Compound  Symmetry  Method  Result
tetragonal Al₂CuTi  P4/mmm, tetragonal  DFT (r2SCAN)  plasma frequency 4.62 eV; rms Fermi velocity 5.24 ×10⁵ m/s; resistivity times mean free path 13.2 ×10⁻¹⁶ Ω m²; lowest plasma frequency 4.30 eV; highest plasma frequency 5.19 eV; resistivity times mean free path along best axis 10.0 ×10⁻¹⁶ Ω m²
ZrTaSn  I4/mmm  DFT (r2SCAN)  plasma frequency 3.78 eV; rms Fermi velocity 5.09 ×10⁵ m/s; resistivity times mean free path 18.6 ×10⁻¹⁶ Ω m²; lowest plasma frequency 3.39 eV; highest plasma frequency 3.95 eV; resistivity times mean free path along best axis 17.7 ×10⁻¹⁶ Ω m²
Ba2Mg12Au7  P-6  DFT (r2SCAN)  plasma frequency 3.85 eV; rms Fermi velocity 5.21 ×10⁵ m/s; resistivity times mean free path 19.4 ×10⁻¹⁶ Ω m²; lowest plasma frequency 3.28 eV; highest plasma frequency 4.80 eV; resistivity times mean free path along best axis 12.3 ×10⁻¹⁶ Ω m²
cubic Fe₄TiY  F-43m, cubic  DFT (r2SCAN)  plasma frequency 3.11 eV; rms Fermi velocity 3.83 ×10⁵ m/s; resistivity times mean free path 23.4 ×10⁻¹⁶ Ω m²; spin polarisation of current 49 %